## CuAg8 (I4/mmm)
MACE-MPA-0 (machine-learned potential) results
V/N: 17 A^3/atom

## As₇BGa₅In (#160), +1.5% uniaxial strain along [0001]
HISS results
V/N: 22 A^3/atom